DFT results

Si-H bond cleavage in SiH(GeH3)2-H (SiGe cluster model) by aqueous HF, 1 M etchant, 3 more waters treated explicitly, associative channel
functional: LC-ωPBE-D3(BJ)/SMD//B3LYP-D4
remark: this method missed its lab check; the change with temperature is unreliable
common logarithm of the transition-state theory (TST) rate per bond per second in 1 molar etchant at 80 °C: -1.5

gaseous CoCl2(NH2)⁺, sextet, cation of: amidodichlorocobalt
functional: PBE0-D3(BJ)//ωB97X-D3(BJ)
remark: the quartet is spin-contaminated, so the true gap may differ much
ΔE_elec (quartet − sextet): 0.48 eV

model 3 of the SiO2/Si(001) interface, Si atom (bonded to 1 F at 1.61 Å and 3 Si at 2.33 to 2.35 Å; bonded to the added F; 1.0 Å into the Si from the interface) at a Si dangling bond (backed by three Si, a model of the Pb1 centre) with added F (charge 0; 0.2 Å into the Si from the interface) in a stack
functional: PBEsol ΔSCF on HSE06 geometries
remark: atoms' shifts narrowly missed their lab check; one small model of the interface; the frozen core made Si's shifts 12% too large in test molecules
silicon 2p core-electron binding energy relative to its average inside the Si with the defect absent: 0.94 eV
initial-state contribution to the Si 2p core-level shift relative to the mean line position inside the defect-free Si: 0.51 eV
screening contribution to the Si 2p binding-energy shift with respect to the average inside the silicon without the defect: 0.43 eV

bare TiN(100), reaction [C4H11O3Si]* + Ru(tmm)(CO)3 → [C4H11O3Si]Ru(tmm)(CO)2* + CO (Ru(tmm)(CO)3 = tricarbonyl(trimethylenemethane)ruthenium) at a full inhibitor layer of butyltrihydroxysilane (bound by Si(nBu)(OH)3 → SiC4H11O3* + ½ H2; 5.6 per nm²), 1.78 nm² cell, gas at 10 Pa
functional: transition-state theory on optB88-vdW//r²SCAN+rVV10
remark: not checked against measurements; from a constrained structure, not a true saddle; its electronic state is in doubt; with estimated vibrations
Arrhenius activation energy referenced to the adsorbed state at 250 °C: 8.22 eV
log10 of the first-order rate constant for reaction of the adsorbed species, in s⁻¹, at 250 °C: -67.8

the reaction I2* → 2 I* on Si-terminated IrSi(011) (axes b < a < c)
functional: rev-vdW-DF2
remark: this method missed its lab check; the saddle is mainly another motion than the bond's breaking
activation barrier relative to the adsorbed reactant: 0.02 eV
TS energy vs. gas-phase reactant: -1.11 eV

the aqueous cleavage of the Si-Si bond of Si(SiH3)2(OH)-SiH3 (a cluster model of silicon) by HF with H3O⁺, 3 further explicit waters, etchant at 1 mol/L, its parts already together, associative path
functional: ωB97M-V/C-PCM//B3LYP-D4
remark: this method missed its lab check; a structure keeps a stray imaginary mode
relative Gibbs energy of the post-reaction complex (25 °C, separated reactants as zero): -83.8 kJ mol⁻¹

cubic SrTiO3 [Pm-3m], Ta on Ti's site, in the growth that favours it most, with chemical potentials relative to the elements of 0 eV for Ta and -0.94 eV for Ti
functional: r²SCAN with HSE06 band edges
remark: not checked against measurements
formation energy at the VBM for charge state +1: -3.37 eV
formation energy with the Fermi level at midgap: -1.70 eV

amorphous HfO2 with 6.7 OH per nm², BCl3 adsorbed, 1.19 nm² cell
functional: r²SCAN+rVV10
remark: includes a surface proton's move; one patch of a glass that a learned potential made
shortest adsorbate–surface B–O distance (B of the adsorbate, O of the surface): 1.40 angstrom
shortest adsorbate–surface Cl–Hf distance (Cl of the adsorbate, Hf of the surface): 2.83 angstrom
shortest adsorbate–surface Cl–H distance (Cl of the adsorbate, H of the surface): 2.05 angstrom
maximum B-Cl bond strain in the molecule on adsorption: 13 %
Bader charge of the adsorbate: 0.00 e